Simulation summary

DFT (r2SCAN) gives hexagonal Al2PtIrMg4 (space group P-6m2) (external pressure of 4 GPa) a density of states within about 0.2 eV of the Fermi level of 0.422 states/eV per atom. DFT (LDA) predicts that rhombohedral Mn3PtCo4 (space group R3m) (remark: doubtful) has a density of states within about 0.2 eV of the Fermi level of 1.484 states/eV per atom, a spin polarisation near the Fermi level of -17.15 % and a largest spin moment on one atom of 1.517 μB. DFT (LDA) predicts that tetragonal CoMn4Ta5 (space group P4/mmm) has a density of states within about 0.2 eV of the Fermi level of 0.592 states/eV per atom, a spin polarisation near the Fermi level of 9.96 % and a largest spin moment on one atom of 0.626 μB. hybrid DFT (HSE06) predicts that Co3Zn2Sn (space group P-3m1) has a density of states within about 0.2 eV of the Fermi level of 0.217 states/eV per atom. TPSS predicts that Hf2Zr3N4 (space group P-3m1) (remark: doubtful) has a density of states within about 0.2 eV of the Fermi level of 0.451 states/eV per atom. DFT (LDA) predicts that MoFe3 (space group Cmcm) has a density of states within about 0.2 eV of the Fermi level of 0.964 states/eV per atom, a spin polarisation near the Fermi level of -10.97 % and a largest spin moment on one atom of 2.295 μB. DFT (r2SCAN) gives Nb3Pt4 (space group I4/mmm) a density of states within about 0.2 eV of the Fermi level of 0.579 states/eV per atom. DFT-PBEsol gives rhombohedral Al2In3As5 (space group R-3m) a density of states within about 0.2 eV of the Fermi level of 0.520 states/eV per atom. DFT-PBEsol gives LaY3Co2In2 (space group Cm) a density of states within about 0.2 eV of the Fermi level of 0.756 states/eV per atom. DFT-PBEsol predicts that orthorhombic FePd (iron palladium) (space group Pmma) has a density of states within about 0.2 eV of the Fermi level of 0.902 states/eV per atom, a mean Fermi velocity of 3.079 10⁵ m/s, a spin polarisation near the Fermi level of -71.33 %, a largest spin moment on one atom of 2.866 μB, a magnetocrystalline anisotropy (positive for an easy axis) of 0.043 meV/atom and a magnetocrystalline anisotropy per volume (positive for an easy axis) of 0.524 MJ/m³. In experiments on FePd (CuAu (L1_0) type, ordered, P4/mmm), the ordered moment is 2.9 μB (for Fe, extrapolated to 0 K, neutron diffraction and magnetization). In experiments on FePd (L1_0, P4/mmm), the magnetic anisotropy constant is 1.8 MJ/m³ (300 K, uniaxial Ku). DFT-PBEsol gives CuTe (space group P42/mnm) a density of states within about 0.2 eV of the Fermi level of 0.805 states/eV per atom. DFT (r2SCAN) gives VTaSi (space group I4/mmm) (on the lattice of ZrTaSi) a density of states within about 0.2 eV of the Fermi level of 1.012 states/eV per atom. DFT-PBEsol gives monoclinic ZnAgCu3 (space group C2/c) a density of states within about 0.2 eV of the Fermi level of 0.278 states/eV per atom, a shear modulus (Hill average) of 41.10 GPa, a Young's modulus (Hill average) of 112.6 GPa, a Poisson's ratio (Hill average) of 0.369, a longitudinal speed of sound in a polycrystal of 4.593 km/s and a transverse speed of sound in a polycrystal of 2.090 km/s. DFT (LDA) gives B11 AuTi (+1.6% strain along [001], no Poisson relaxation) a density of states within about 0.2 eV of the Fermi level of 0.505 states/eV per atom, a mean Fermi velocity of 4.084 10⁵ m/s, an energy relative to the unstrained cell of 2.035 meV/atom and a uniaxial stress, positive in tension of 3.640 GPa. SCAN+rVV10 gives orthorhombic Ru2YBP (space group Cmcm) a density of states within about 0.2 eV of the Fermi level of 0.433 states/eV per atom. DFT (r2SCAN) predicts that CsCl-type scandium arsenide (space group Pm-3m) has a density of states within about 0.2 eV of the Fermi level of 0.597 states/eV per atom. hybrid DFT (HSE06) gives tetragonal AuZrMg (space group P4/nmm) a density of states within about 0.2 eV of the Fermi level of 0.256 states/eV per atom, a shear modulus (Hill average) of 50.45 GPa, a Young's modulus (Hill average) of 123.5 GPa, an elastic constant C11 of 143.2 GPa, an elastic constant C12 of 48.68 GPa and an elastic constant C13 of 51.13 GPa. SOGGA gives orthorhombic NbTa2Ti3Ge4 (space group Amm2) (ε_biax = +2% in the (001) plane, all other strains zero) a density of states within about 0.2 eV of the Fermi level of 0.381 states/eV per atom. SG4 gives Ni3Sn4 (space group C2/m) (-1.2% uniaxial strain along [100]) (remark: doubtful: the average over energy may be far from the value at the Fermi level itself, and can even change the other way) a density of states within about 0.2 eV of the Fermi level of 0.409 states/eV per atom. DFT (r2SCAN) predicts that tetragonal Ni2YbAs2 (space group I4/mmm) (remark: doubtful: the average over energy may be far from the value at the Fermi level itself, and can even change the other way) has a density of states within about 0.2 eV of the Fermi level of 0.854 states/eV per atom. optB88-vdW predicts that monoclinic TaZrHfSe6 (space group Cm) has a density of states within about 0.2 eV of the Fermi level of 0.348 states/eV per atom. LDA+SOC gives cubic Mn4NbTi (space group F-43m) a density of states within about 0.2 eV of the Fermi level of 1.597 states/eV per atom, a largest spin moment on one atom of 0.524 μB and a largest orbital moment on one atom, in size of 0.008 μB. TM gives tetragonal Mn2PdFeN (space group P4/mmm) a density of states within about 0.2 eV of the Fermi level of 0.550 states/eV per atom, a spin polarisation near the Fermi level of -33.31 % and a largest spin moment on one atom of 3.388 μB. hybrid DFT (HSE06) predicts that orthorhombic Au3Pd3Mn2 (space group Pmmm) has a density of states within about 0.2 eV of the Fermi level of 0.201 states/eV per atom, a spin polarisation near the Fermi level of 41.02 % and a largest spin moment on one atom of 4.536 μB.